Computed values

Task: estimate the LC-ωPBE-D3(BJ)/SMD//B3LYP-D4 result for the oxidation of the Si-Ge bond in the SiGe cluster model SiF₃-Ge(GeH₃)₃ by aqueous peracetic acid (1 M etchant, +3 explicit H2O, multi-step oxidation) (remark: this method missed its lab check; ωB97M-V's barriers for Ge and SiGe are far above those from measured etch rates).
Answer: Gibbs energy barrier at 25 °C (largest rise from the reactants or any minimum reached first) 55.3 kJ/mol and log10 of the Eyring rate per bond in s⁻¹ (25 °C, 1 mol/L of etchant) 3.1

Task: estimate the RPBE result for In at the Σ5 (001) twist grain boundary in fcc Rh (one solute atom per 0.72 nm²) (remark: only its sign in r2SCAN was checked against measurements).
Answer: Rice-Wang change in the work of separation per solute atom (negative if embrittling) (solute at its most stable site on either fracture surface) -0.70 eV